Calculations on the Th-Sc compound Th₂Sc (I4/mmm) with DFT-PBEsol yield a logarithmic mean energy of the phonons that couple of 10.3 meV, a London penetration depth without defects of 61 nm, a coherence length without defects of 237 nm, a spread of the superconducting gap over the Fermi surface of 40 % and a product of λ and the phonons' mean square energy of 88 meV².

Calculations on P₆RuS₂ (C2/m) with DFT-r2SCAN yield a net magnetic moment of 0.00 μB per atom.

With DFT-PBE, we obtain for orthorhombic TiNiSi (Pnma) a spin polarisation of the current, negative for the minority spin of 0.0 %.

Calculations on RbF2 (I4/mmm) with DFT-HSE06 yield a theoretical band gap of 3.98 eV.

With DFT-PBEsol, we obtain for the potassium copper phosphide K₃Cu₃P₂ (R3̄m) a share of the other modes' expansion at 300 K that stiffening modes cancel, by PBEsol of 0.0 % and an adiabatic warming under pressure at 300 K by PBEsol of 15.3 K/GPa.

Calculations on Hg3HfTe2F6 (P-3m1) with optB86b-vdW yield a volume of 22.3 Å³ per atom.

Calculations on B₂CTh (Pmma) with DFT-PBEsol yield a formation energy of -0.54 eV per atom.

With r²SCAN+rVV10, we obtain for CuHfKSe₄Zn (Ama2) a density of 5.09 g/cm³, an energy above competing phases of 134 meV/atom and a cohesive energy of 4.07 eV/atom.

With DFT-r2SCAN, we obtain for Cs2CuNbTe4 (Fddd) an electronic permittivity of 5.70.

Calculations on Sc3Ga3Al2O12 (Ia-3d) with DFT-r2SCAN yield an electronic permittivity of 3.98, a lowest optical vibration at Γ of 99 cm⁻¹, a highest vibration at Γ, with the longitudinal shift of 824 cm⁻¹ and a mean frequency of the polar vibrations of 172 cm⁻¹.

Calculations on the sodium bismuth sulfide NaBiS₂ (Fd3̄m) with DFT-r2SCAN yield a volume of 23.8 Å³ per atom.

With HSE06 with spin-orbit coupling, we obtain for Na2CaCdAs2 (Pmc21) a Rashba coefficient of the valence edge in HSE06 of 0.98 eV Å, an overall share of the conduction edge's spins on one axis in HSE06 of 61 %, an excess of the least direct gap over the band gap with spin-orbit coupling in HSE06 of 0.00 eV, an overall share of the valence edge's spins on one axis in HSE06 of 100 % and a valley splitting of the valence edge in HSE06 of 0.000 meV.